Computed values

formula; symmetry; system; theory; remark; in-plane normal stress (along [001], at the highest stress, positive in tension) [GPa]; in-plane normal stress (perpendicular to [001] in the plane, at the highest stress, positive in tension) [GPa]; shortest Si-Si distance (among the unstrained crystal's neighbours, at the highest stress) [Å]; longest Si-Si distance (among the unstrained crystal's neighbours, at the highest stress) [Å]; shortest Co-Si distance (among the unstrained crystal's neighbours, at the highest stress) [Å]; longest Co-Si distance (among the unstrained crystal's neighbours, at the highest stress) [Å]
cubic CoSi2; Fm-3m; fluorite-type structure, in biaxial tension in (110), equal strains in the plane, free along its normal; r2SCAN; past the first instability in r2SCAN; 22.7; 23.0; 2.58; 3.46; 2.35; 2.50